{"compound": "triclinic Mn3OF5", "space_group": "P-1", "method": "r2SCAN+U", "magnetisation μ_0M [T]": 1.47, "spin polarization at E_F [%]": 100}
{"compound": "CsFeO4", "space_group": "Pnma", "method": "r2SCAN+U shifted to the HSE06 gap", "RI (long-wavelength limit)": 2.14, "electronic dielectric constant": 4.57, "index of refraction n for 589 nm light": 1.28, "double refraction at long wavelengths": 0.035, "birefringence value (Δn) at λ = 589 nm": 0.377, "direct absorption edge (α = 1 μm⁻¹) [eV]": 1.77}
{"compound": "trigonal FeSrIO6", "space_group": "P312", "method": "r²SCAN", "formation energy per atom [eV atom⁻¹]": -1.48}
{"compound": "orthorhombic Pt4NiCo5", "space_group": "Pmmm", "method": "r²SCAN", "V/N [Å³ per atom]": 12.9}
{"compound": "monoclinic FeSr2N2", "space_group": "C2/m", "method": "r²SCAN", "Curie–Weiss temperature [K]": -1290}
{"compound": "orthorhombic AlAuNd", "space_group": "Pnma", "method": "r²SCAN", "intensity reflection coefficient at 450 nm [%]": 42, "intensity reflection coefficient at 550 nm [%]": 52, "intensity reflection coefficient at 633 nm [%]": 56, "intensity reflection coefficient at 650 nm [%]": 56}
{"compound": "SrCoNbO5", "space_group": "C2/c", "method": "HSE06", "computed smallest direct band-gap energy E_g,dir [eV]": 2.91}
{"compound": "ScVPt2Sn2", "space_group": "Pmn21", "method": "r²SCAN", "average atomic basin volume of scandium from Bader analysis [Å³]": 11.2, "average atomic basin volume of vanadium from Bader analysis [Å³]": 12.0, "average atomic basin volume of platinum from Bader analysis [Å³]": 26.9, "average atomic basin volume of tin from Bader analysis [Å³]": 22.3}
{"compound": "orthorhombic SnRh2P", "space_group": "Pmmn", "method": "r²SCAN", "electric field gradient (EFG) V_zz at rhodium nuclei [×10²¹ V/m²]": -3.16, "rhodium electric field gradient (EFG) asymmetry parameter": 0.22, "electric field gradient (EFG) V_zz at tin nuclei [×10²¹ V/m²]": 10.2, "tin electric field gradient (EFG) asymmetry parameter": 0.70, "electric field gradient (EFG) V_zz at phosphorus nuclei [×10²¹ V/m²]": 2.90, "phosphorus electric field gradient (EFG) asymmetry parameter": 0.23}
{"compound": "orthorhombic NaCsSi2O5", "space_group": "Pna21", "method": "r²SCAN", "energy above hull (E_hull) [meV per atom]": 0.0, "E_coh [eV atom⁻¹]": 5.55, "D_calc [g cm⁻³]": 3.43}
{"compound": "tetragonal ZnRh2Si", "space_group": "P4/mmm", "method": "r²SCAN", "unscreened Drude plasma frequency ħω_p [eV]": 5.44, "minimum Drude plasma frequency over polarization directions [eV]": 5.09, "first (lowest) plasmon energy [eV]": 20.73, "solar absorptance of an opaque sample [%]": 45, "T_lum (film thickness 10 nm) [%]": 30, "spectral width of the hyperbolic regime [eV]": 0.00}
{"compound": "rhombohedral Cu3K2CsAs2", "space_group": "R-3m", "method": "r2SCAN+rVV10", "electric field gradient (EFG) V_zz at cesium nuclei [×10²¹ V/m²]": -5.60, "cesium electric field gradient (EFG) asymmetry parameter": 0.00, "magnitude of the Cs quadrupole coupling constant [MHz]": 0.464, "highest nuclear quadrupole resonance frequency of cesium [MHz]": 0.099, "electric field gradient (EFG) V_zz at potassium nuclei [×10²¹ V/m²]": 1.25, "potassium electric field gradient (EFG) asymmetry parameter": 0.00}
{"compound": "orthorhombic Sc3O2F5", "space_group": "Pnma", "method": "r²SCAN", "energy above hull (E_hull) [meV per atom]": 3, "E_coh [eV atom⁻¹]": 6.36, "D_calc [g cm⁻³]": 4.06}
{"compound": "tetragonal Zr2MgY", "space_group": "P4mm", "method": "r²SCAN", "DOS(E_F) [per eV per atom]": 1.03}
{"compound": "HfPd3Al2", "space_group": "P-3m1", "method": "r²SCAN", "formation energy per atom [eV atom⁻¹]": -0.83}
{"compound": "monoclinic MgNi2Se2O6Cl2", "space_group": "C2/m", "method": "r2SCAN+U", "shortest Se–O bond length [Å]": 1.70, "shortest Mg–O bond length [Å]": 2.01, "shortest Ni–O bond length [Å]": 2.05, "shortest Ni–Cl bond length [Å]": 2.38}
{"compound": "tetragonal TiFe2Si", "space_group": "P4/mmm", "method": "r²SCAN", "unscreened plasma frequency [eV]": 0.70, "root-mean-square Fermi velocity [×10⁵ m/s]": 2.07, "ρ_0λ product [×10⁻¹⁶ Ω m²]": 300, "plasma frequency along the direction where it is lowest [eV]": 0.68, "maximum Drude plasma frequency [eV]": 0.71, "ρ × λ (best axis) [×10⁻¹⁶ Ω m²]": 216}
{"compound": "Nb2MnCo9", "space_group": "P4/mmm", "method": "r²SCAN", "NN Co–Co separation [Å]": 2.54, "shortest Mn–Co bond length [Å]": 2.54, "shortest Nb–Co bond length [Å]": 2.54}
{"compound": "La2Ga3Ge2", "space_group": "C2/m", "method": "r²SCAN", "small-sphere absorption in water over the 400–700 nm range [μm²/μm³]": 11, "small-sphere absorption in water over the 700–1350 nm range [μm²/μm³]": 4.7}
{"compound": "rhombohedral RhFeTl2O6", "space_group": "R3", "method": "r2SCAN+U", "number of 4d electrons per rhodium atom in filled states": 7.2, "rhodium 4d band centre (filled states only, Fermi level at zero) [eV]": -2.43, "number of 2p electrons per oxygen atom in filled states": 4.9, "oxygen 2p band centre (filled states only, Fermi level at zero) [eV]": -3.84}
{"compound": "rhombohedral Ce2TeF4", "space_group": "R-3m", "method": "r2SCAN+U", "average Ce Bader charge [e]": 2.20, "average Te Bader charge [e]": -1.16, "average F Bader charge [e]": -0.81}
{"compound": "hexagonal CoSc6Sb2", "space_group": "P-62m", "method": "r²SCAN", "magnitude of the Sb quadrupole coupling constant [MHz]": 16.5, "highest nuclear quadrupole resonance frequency of antimony [MHz]": 4.95}
{"compound": "tetragonal Zn4Pt3RhLa2", "space_group": "P-4m2", "method": "r²SCAN", "average La Bader charge [e]": 1.68, "average Rh Bader charge [e]": -0.67, "average Pt Bader charge [e]": -1.28, "average Zn Bader charge [e]": 0.28}
{"compound": "monoclinic C14H13NO4S", "space_group": "P21", "method": "r2SCAN+rVV10", "energy separation between the two highest valence bands [eV]": 0.00}